{"formula": "GaAl3As4", "sg": "Amm2", "case": "-3% uniaxial strain along [100]", "xc": "PBEsol", "remark": "doubtful", "directionally averaged long-wavelength refractive index": 3.226, "experimental value": "Al0.75Ga0.25As (alloy, F-43m): refractive index 3.08 (film, at 1310 nm, m-line grating coupling)"}
{"formula": "strontium titanate (SrTiO3)", "sg": "Amm2, No. 38", "case": "uniaxially strained by +1.6% along [100]", "xc": "LDA", "directionally averaged long-wavelength refractive index": 2.512, "experimental value": "unstrained SrTiO3 (Pm-3m): refractive index 2.49"}
{"formula": "LaYAl2O6", "sg": "R32, No. 155", "case": "uniaxially strained by +3.6% along [11-20]", "xc": "PBEsol", "directionally averaged long-wavelength refractive index": 2.123}
{"formula": "Zn4SeS3", "sg": "P-43m, No. 215", "xc": "r²SCAN", "remark": "doubtful: two programs disagree under PBEsol", "directionally averaged long-wavelength refractive index": 2.381}